Simulation summary

reaction Ru(CH2CHCH2)2(cod)(g) + 3 H2(g) → Ru(s) + 7 C2H4(g), cod: 1,5-cyclooctadiene by r²SCAN+rVV10//rev-vdW-DF2 (remark: this method missed its lab check, putting depositions too far uphill) → reaction energy (electronic) 2.07 eV, reaction free energy ΔG(T = 200 °C, p_i = 1 bar for each gas) -1.13 eV, reaction free energy ΔG(T = 300 °C, p_i = 1 bar for each gas) -1.82 eV, reaction free energy ΔG(T = 400 °C, p_i = 1 bar for each gas) -2.48 eV
rutile TiO2 with 1 Zr for Ti in 8 formula units, (001) film at +2% biaxial strain, space group C2, the ideal rutile cell's axes a ≤ b by r²SCAN+rVV10 (remark: this method missed its lab check; functionals disagree on how polar it is; the cell is polar, so this may be a frozen ferroelectric's response; r2SCAN+rVV10 missed a lab check of how strain shifts anatase's soft mode; undoped rutile TiO2 comes out much too soft) → ω_soft (E ∥ a) 20 cm^-1, soft-mode frequency ω_s in the b direction 20 cm^-1, soft phonon frequency for polarization along c 92 cm^-1, soft-mode dielectric strength normalised to the sum over all polar phonons (E ∥ a) 0.76, relative weight of the soft mode in the phonon part of the permittivity (E ∥ b) 0.76, fractional soft-mode contribution to ε_ion along c 0.44
amorphous In-Ga-Zn-O (In:Ga:Zn = 3:1:2), O atom (bonded to 3 In and 1 Zn; to 2 In and 1 Zn without the defect; 2.83 Å from the defect) at interstitial H (charge +1; as a hydroxyl; nearest metals Zn at 2.2 Å, Ga at 2.5 Å, Ga at 2.8 Å, Zn at 2.8 Å and In at 3.0 Å) by HSE06 on r²SCAN geometries (remark: such values missed their lab check; a learned potential made the glass) → electric quadrupole coupling constant C_Q of the O-17 nucleus -3.37 MHz
freestanding 6-cation-layer (001) slab cleaved from bulk C2/m β-Ga₂O₃, indexed on a 12.2 × 3.0 × 5.8 Å cell, bare by r²SCAN+rVV10 (remark: not checked against measurements) → effective co-ordination number of cation layer 1, counting inwards from each face and averaging the two 4.1, effective co-ordination number of cation layer 2, counting inwards from each face and averaging the two 4.9, effective co-ordination number of cation layer 3, counting inwards from each face and averaging the two 4.9
CCC(ads) → C2(ads) + C(ads) on Rh(211) by optB88-vdW//rev-vdW-DF2 (remark: not checked against measurements) → energy change of the surface reaction, each species adsorbed on its own -0.88 eV
Cu2ScAl (space group Fm-3m) by r2SCAN (remark: not checked against measurements) → Sc s contribution to the projected density of states at the Fermi level 1 %, Sc d contribution to the projected density of states at the Fermi level 47 %, Al s contribution to the projected density of states at the Fermi level 1 %, Al p-state weight in the summed PDOS at E_F 23 %, Cu s contribution to the projected density of states at the Fermi level 5 %, Cu p-state weight in the summed PDOS at E_F 7 %
alpha-quartz SiO2 (space group P3221), F on O's site next to F on O's site, charge +1, spin 1/2, about C1 symmetry, nucleus: O with 2 Si at 1.59 to 1.63 Å, 1.59 Å from the atom with the most spin, the lower in isotropic coupling's size of 2 such by HSE06 (remark: this charge is never the stable one) → ¹⁷O principal hyperfine coupling constant (smallest in magnitude) -30.4 MHz, intermediate-magnitude principal value of the ¹⁷O hyperfine tensor -31.0 MHz, principal component of A(¹⁷O) with the largest absolute value -54.5 MHz, core spin-polarisation contribution to A_iso(¹⁷O) 5.62 MHz
bare TiN(100), Mo atom (bonded to 6 F, and to N of the surface) of intact adsorbed MoF6, coverage 0.86 per nm² by r²SCAN+rVV10 → minimum bond distance r_min(Mo–F) 1.90 Å, longest Mo–F bond 2.11 Å, molybdenum–nitrogen bond distance to the surface 2.11 Å, height above the topmost non-hydrogen atom of the adsorbate-free surface 2.1 Å
Heusler AlScPd₂ (space group Fm3̄m, no. 225), r2SCAN structure by HSE06 (remark: the lattice has imaginary phonons at 295 K in one or more functionals) → ρ₀λ figure of merit in the constant-mean-free-path approximation 9.51 ×10⁻¹⁶ Ω m²
one Rh atom on free-standing pristine monolayer 1T-ZrS2 by HSE06+rVV10 on r²SCAN+rVV10 geometries (remark: not checked against measurements; may not be converged) → activation energy for penetration of the sheet from the site where it lands 2.56 eV
single Pb atom on freestanding monolayer h-BN with one N vacancy by r²SCAN+rVV10 (remark: not checked against measurements) → energy barrier for penetration through the sheet from above, measured from the landing site 6.52 eV, E_a for penetration of the sheet from below, from the landing site 6.52 eV
nitrogen vacancy near the interface of silicon (001) with Si₃N₄, 3.7 Å into the amorphous Si3N4 from interface 1, at a site bonded to 3 Si by HSE06 (remark: one site in one model) → total spin magnetization in charge state +1 0.00 μ_B, closest Si–Si distance across the vacancy at charge +1 2.49 Å